{"formula": "α-aluminum oxide", "sg": "R-3c, no. 167", "case": "substitutional Be on the Al site (Be_Al), overall spin moment 1 μB when the defect charge is 0, 0 μB when it is -1", "xc": "hybrid DFT (HSE06)", "remark": "from an extrapolated curve; such barriers missed their lab check, and real ones can be far lower", "classical hole-capture energy barrier from the crossing of the configuration-coordinate curves, initial charge -1 [eV]": 0.00, "non-radiative hole-capture barrier by Marcus theory, starting from charge state -1 [eV]": 0.01}
{"formula": "β-silicon carbide", "case": "substitutional Co on the Si site (Co_Si), total spin moment of 3 μB in the 0 charge state and 4 μB in the -1 charge state, with a metastable structure in the 0 charge state", "xc": "hybrid DFT (HSE06)", "remark": "the spin is unsure; such barriers missed their lab check, and real ones can be far lower", "classical electron trapping barrier from configuration-coordinate potential energy curves, defect charge 0 before capture [eV]": 0.81, "E_b (Marcus), electron capture, q = 0 [eV]": 0.90, "non-radiative hole-capture barrier by Marcus theory, starting from charge state -1 [eV]": 0.39}
{"formula": "β-gallium(III) oxide", "sg": "C2/m, no. 12", "case": "substitutional Nb on the Ga site (Nb_Ga), Ga sublattice position coordinated by 6 O atoms, mean separation 2.00 Å, total spin magnetization 0 μB (charge state +2), 1 μB (charge state +1)", "xc": "DD-r2SCAN", "remark": "such barriers missed their lab check, and real ones can be far lower", "classical electron trapping barrier from configuration-coordinate potential energy curves, defect charge +2 before capture [eV]": 0.13, "E_b (Marcus), electron capture, q = +2 [eV]": 0.13}
{"formula": "monoclinic hafnia", "case": "In–H complex (In_Hf–H_i), overall spin moment 1 μB when the defect charge is +1, 0 μB when it is 0", "xc": "DD-r2SCAN", "remark": "the host also self-traps holes; from an extrapolated curve; such barriers missed their lab check, and real ones can be far lower", "classical hole-capture energy barrier from the crossing of the configuration-coordinate curves, initial charge 0 [eV]": 0.03, "non-radiative hole-capture barrier by Marcus theory, starting from charge state 0 [eV]": 0.05}
{"formula": "bixbyite indium(III) oxide", "case": "substitutional Os on the In site (Os_In), 6-fold O-coordinated In site, mean distance 2.18 Å, total magnetic moment 2 μB for q = +3 and 3 μB for q = +2, metastable configuration for q = +3", "xc": "DD-r2SCAN", "remark": "the host also self-traps holes; such barriers missed their lab check, and real ones can be far lower", "classical hole-capture energy barrier from the crossing of the configuration-coordinate curves, initial charge +2 [eV]": 0.02, "non-radiative hole-capture barrier by Marcus theory, starting from charge state +2 [eV]": 0.03}
{"formula": "silicon-I", "case": "Al–Al complex (Al_Si–Al_Si), overall spin moment 1 μB when the defect charge is -1, 0 μB when it is -2", "xc": "HISS", "remark": "the pair isn't bound at some charges; such barriers missed their lab check, and real ones can be far lower", "classical electron trapping barrier from configuration-coordinate potential energy curves, defect charge -1 before capture [eV]": 0.01, "E_b (Marcus), electron capture, q = -1 [eV]": 0.01, "non-radiative hole-capture barrier by Marcus theory, starting from charge state -2 [eV]": 1.31}
{"formula": "hexagonal lanthana", "case": "substitutional Ge on the La site (Ge_La), total spin moment of 1 μB in the 0 charge state and 0 μB in the -1 charge state, with a metastable structure in the 0 charge state", "xc": "DFT (r2SCAN)", "remark": "one charge is never the lowest (negative U); the host also self-traps holes; from an extrapolated curve; such barriers missed their lab check, and real ones can be far lower", "classical hole-capture energy barrier from the crossing of the configuration-coordinate curves, initial charge -1 [eV]": 0.11}
{"formula": "w-aluminum nitride", "case": "N self-interstitial (N_i), overall spin moment 0 μB when the defect charge is +3, 1 μB when it is +2", "xc": "hybrid DFT (HSE06)", "remark": "the carrier changes its orbital on the way; from an extrapolated curve; such barriers missed their lab check, and real ones can be far lower", "classical hole-capture energy barrier from the crossing of the configuration-coordinate curves, initial charge +2 [eV]": 0.35}
{"formula": "monoclinic zirconium dioxide", "case": "substitutional Be on the Zr site (Be_Zr), overall spin moment 1 μB when the defect charge is -1, 0 μB when it is -2", "xc": "hybrid DFT (HSE06)", "remark": "it has rearranged away from the named sites; one charge is never the lowest (negative U); the host also self-traps holes; from an extrapolated curve; such barriers missed their lab check, and real ones can be far lower", "classical hole-capture energy barrier from the crossing of the configuration-coordinate curves, initial charge -2 [eV]": 0.01, "non-radiative hole-capture barrier by Marcus theory, starting from charge state -2 [eV]": 0.03}
{"formula": "rutile titania", "sg": "P42/mnm, no. 136", "case": "Ti vacancy (V_Ti), total spin moment of 0 μB in the -2 charge state and 1 μB in the -3 charge state, with a metastable structure in the -3 charge state", "xc": "hybrid DFT (HSE06)", "remark": "one charge is never the lowest (negative U); an unsure charge correction; depends on the cell's size; the host also self-traps holes; such barriers missed their lab check, and real ones can be far lower", "classical hole-capture energy barrier from the crossing of the configuration-coordinate curves, initial charge -3 [eV]": 1.35}